Q: What does PBE0-D3(BJ) give for the gas-phase reaction Si(SH)4 → Si(SH)3 + SH?
A: The Si-S distance to the leaving ligand in the reactant is 2.127 Å, the total Wiberg-Mayer bond order to the leaving ligand is 0.94, the relaxed force constant of the bond that breaks is 242 N/m, the Bader charge on the leaving ligand in the reactant is -0.67 e and the electronic dissociation energy to unrelaxed fragments is 368 kJ/mol.